YScPd₄Ga₂ intermetallic (space group P-6m2) | r²SCAN | 4d orbital population per Y atom (occupied states) 1.9 | occupied Y 4d band centre relative to EF -2.57 eV | 3d orbital population per Sc atom (occupied states) 1.6 | occupied Sc 3d band centre relative to EF -2.30 eV | 4d orbital population per Pd atom (occupied states) 9.3 | occupied Pd 4d band centre relative to EF -3.48 eV
Ti₂Pd₂InGa intermetallic (space group P-6m2) | r²SCAN | 5p orbital population per In atom (occupied states) 2.5 | occupied In 5p band centre relative to EF -3.00 eV | 4s orbital population per Ga atom (occupied states) 1.2 | occupied Ga 4s band centre relative to EF -6.95 eV | 4p orbital population per Ga atom (occupied states) 2.5 | occupied Ga 4p band centre relative to EF -3.08 eV
LaTl₅Po₄ (space group C2/m) | r2SCAN+rVV10 | 5d orbital population per La atom (occupied states) 1.8 | mean energy of the filled lanthanum 5d states measured from the valence band edge -2.24 eV | 4f orbital population per La atom (occupied states) 0.2 | mean energy of the filled lanthanum 4f states measured from the valence band edge -1.04 eV | 6s orbital population per Tl atom (occupied states) 1.8 | mean energy of the filled thallium 6s states measured from the valence band edge -5.32 eV
SnPO₃F (space group P2₁/c) | r2SCAN+rVV10 | 2p orbital population per O atom (occupied states) 5.0 | mean energy of the filled oxygen 2p states measured from the valence band edge -3.90 eV | 2p orbital population per F atom (occupied states) 5.5 | mean energy of the filled fluorine 2p states measured from the valence band edge -6.13 eV
InVF3 (space group C2/m) | r2SCAN+U+rVV10 | 5s orbital population per In atom (occupied states) 1.6 | mean energy of the filled indium 5s states measured from the valence band edge -3.55 eV | 5p orbital population per In atom (occupied states) 0.7 | mean energy of the filled indium 5p states measured from the valence band edge -4.61 eV | 3d orbital population per V atom (occupied states) 3.4 | mean energy of the filled vanadium 3d states measured from the valence band edge -1.14 eV
iron palladium platinum phosphide FePd₄PtP (space group P4/mmm) | r²SCAN | 3p orbital population per P atom (occupied states) 3.5 | occupied P 3p band centre relative to EF -5.46 eV
tetragonal Heusler Rh₂FeSb | r²SCAN | 4d orbital population per Rh atom (occupied states) 8.5 | occupied Rh 4d band centre relative to EF -2.95 eV | 3d orbital population per Fe atom (occupied states) 6.6 | occupied Fe 3d band centre relative to EF -3.47 eV | 5s orbital population per Sb atom (occupied states) 1.5 | occupied Sb 5s band centre relative to EF -11.23 eV
La₃As₂Se (space group P-3m1) | r2SCAN+rVV10 | 5d orbital population per La atom (occupied states) 2.0 | 4f orbital population per La atom (occupied states) 0.2 | occupied La 4f band centre relative to EF -2.28 eV | 4s orbital population per As atom (occupied states) 1.5 | occupied As 4s band centre relative to EF -10.42 eV | 4p orbital population per As atom (occupied states) 3.8
C3H9IN6O (space group P-1) | r2SCAN+rVV10 | 2p orbital population per C atom (occupied states) 1.8 | mean energy of the filled carbon 2p states measured from the valence band edge -6.93 eV | 1s orbital population per H atom (occupied states) 0.4 | mean energy of the filled hydrogen 1s states measured from the valence band edge -7.84 eV | 2p orbital population per O atom (occupied states) 5.0 | mean energy of the filled oxygen 2p states measured from the valence band edge -4.58 eV
sodium germanide NaGe (space group C2/c) | r²SCAN | 4s orbital population per Ge atom (occupied states) 1.6 | mean energy of the filled germanium 4s states measured from the valence band edge -7.33 eV | 4p orbital population per Ge atom (occupied states) 3.0 | mean energy of the filled germanium 4p states measured from the valence band edge -1.94 eV
W₂MoTe₂Se₄ (space group P3m1) | r2SCAN+rVV10 | 5p orbital population per Te atom (occupied states) 4.1 | mean energy of the filled tellurium 5p states measured from the valence band edge -3.32 eV | 4p orbital population per Se atom (occupied states) 4.2 | mean energy of the filled selenium 4p states measured from the valence band edge -3.92 eV
manganese gallium boride Mn₅Ga₂B₂ (space group Cmce) | r²SCAN | 3d orbital population per Mn atom (occupied states) 5.7 | occupied Mn 3d band centre relative to EF -2.71 eV | 4s orbital population per Ga atom (occupied states) 1.2 | occupied Ga 4s band centre relative to EF -7.00 eV | 4p orbital population per Ga atom (occupied states) 2.4 | occupied Ga 4p band centre relative to EF -3.80 eV
La3AuSi3 (space group Imm2) | r²SCAN | 5d orbital population per La atom (occupied states) 2.2 | occupied La 5d band centre relative to EF -2.02 eV | 4f orbital population per La atom (occupied states) 0.1 | occupied La 4f band centre relative to EF -1.65 eV | 5d orbital population per Au atom (occupied states) 9.5 | occupied Au 5d band centre relative to EF -5.36 eV
ScAg₇ intermetallic (space group Fm-3m) | r²SCAN | 3d orbital population per Sc atom (occupied states) 1.8 | occupied Sc 3d band centre relative to EF -2.43 eV | 4d orbital population per Ag atom (occupied states) 9.8 | occupied Ag 4d band centre relative to EF -4.91 eV
Rb₂PbHBr₅ (space group Cmc2₁) | r2SCAN+rVV10 | 4p orbital population per Rb atom (occupied states) 6.0 | mean energy of the filled rubidium 4p states measured from the valence band edge -9.56 eV | 6s orbital population per Pb atom (occupied states) 2.0 | mean energy of the filled lead 6s states measured from the valence band edge -6.36 eV | 6p orbital population per Pb atom (occupied states) 1.4 | 1s orbital population per H atom (occupied states) 0.5
Y6Al2CN (space group Fm-3m) | r²SCAN | 2p orbital population per N atom (occupied states) 4.2 | occupied N 2p band centre relative to EF -3.79 eV